| compound | space group | case | method | remark | calculated band gap [eV] |
|---|---|---|---|---|---|
| FeSe2Zn | No. 115 | - | rVV10 | not the ground state | 0.00 |
| K4SSe | R-3m | - | RS-DDH | - | 4.10 |
| Cl6PdS2 | No. 2 | - | HSE12 | - | 3.54 |
| Ge2RhSi3Zr3 | No. 189 | on the lattice of Zr3RhGa3Ge2 | hybrid DFT (HSE06) | - | 0.00 |